Computed values

formula, symmetry, experimental value, functional, remark, result
trigonal TaWMo2S8, No. 156, -, PBE+D3(BJ), -, mass density 6.366 g cm⁻³; average nearest-neighbor distance ⟨d_NN⟩ 2.418 angstrom; a 3.190 angstrom; cell length c 24.07 angstrom; ⟨d⟩ from the Ta site to its 6 NNs 2.443 angstrom
tetragonal PrTiO2S, No. 123, -, PBE, not the ground state, mass density 5.540 g cm⁻³; average nearest-neighbor distance ⟨d_NN⟩ 2.233 angstrom; a 3.970 angstrom; cell length c 4.809 angstrom; ⟨d⟩ from the Pr site to its 12 NNs 3.014 angstrom
cubic zirconium(III) nitride, -, "density = 7.09 g/cm³ (cubic, 298 K), a = 4.585 Å (NaCl type, single crystal, neutron diffraction)", PBEsol, -, mass density 7.415 g cm⁻³; average nearest-neighbor distance ⟨d_NN⟩ 2.276 angstrom; a 4.551 angstrom; ⟨d⟩ from the Zr site to its 6 NNs 2.276 angstrom
orthorhombic GePt3S4, No. 47, -, LDA, -, mass density 8.691 g cm⁻³; average nearest-neighbor distance ⟨d_NN⟩ 2.311 angstrom; a 3.415 angstrom; unit cell dimension b 3.504 angstrom; cell length c 12.55 angstrom; ⟨d⟩ from the Ge site to its 4 NNs 2.466 angstrom